Simulation summary

Crystal  System  Theory  Remark  ΔBE_initial(F 1s) vs. F bonded to Mo in MoF6(g) [eV]
fluorinated monoclinic HfO2(001), with 7.6 bridging F per nm²  F atom (in F5Mo; bonded to Mo; F-Mo 1.85 Å) of reacted MoF6 (split into F5Mo (on Hf and O) and F (on Hf)), coverage 0.95 per nm²  r²SCAN ΔSCF on r²SCAN+rVV10 geometries  not checked against measurements; one of several forms of this termination; the surface is metastable, as it has a lower form; other products may be lower  -0.75
adsorbate-free In2O3(111) in the bixbyite structure  F atom (in F5Mo; bonded to Mo, and to In of the surface; F-Mo 1.93 Å, F-surface In 2.30 Å; one of 2 alike) of reacted MoF6 (split into F5MoO (with O from the slab, on In) and F (on In)), surface coverage 0.56 nm⁻²  r²SCAN ΔSCF on r²SCAN+rVV10 geometries  not checked against measurements; other products may be lower  -0.91